Computed values

Within PET-OMAD-S (machine-learned potential), InSc2AlO6 (R3) (+1% biaxial strain in the (0001) plane) is found to have an E_strain of 2.533 meV atom⁻¹ and a mean biaxial stress (tension positive) of 3.638 GPa.
Bi2Sb2Se3Te3 (Pm) (-1.5% biaxial strain in the (001) plane) was studied in PBE+D3(BJ), where its longest Bi–neighbour distance in the first coordination sphere equals 3.150 Å and its relative change in the (001) interplanar spacing equals 1.671 %.
Within HSE06 hybrid DFT, Sn3GeS2Se6 (P-3m1) is found to have a calculated smallest valence-to-conduction band gap at the same k-point of 1.080 eV.
Al2PAs (R3m) (+2% biaxial strain in the (0001) plane, other dimensions held) was studied in GW (G0W0 from PBE), where its calculated smallest valence-to-conduction band gap at the same k-point equals 2.769 eV.
Within PET-OMat-S (machine-learned potential), Hf4CN (I-4m2) is found to have a cell volume per atom of 16.2 Å³/atom.
clinopyroxene CaCoSi2O6 (+2% uniaxial strain along [010]) was studied in DFT (PBEsol), where its calculated bandgap equals 0.00 eV.
Within rev-vdW-DF2, Sb2CoAlO6 (Pmm2) (remark: doubtful: the gap is so narrow that the bands may be inverted) is found to have an electron effective mass m* of 3.86 m₀.
HgZnTe2 (R3m) (+2.4% biaxial strain in the (0001) plane) was studied in DFT (PBEsol), where its cell volume per atom equals 32.1 Å³/atom.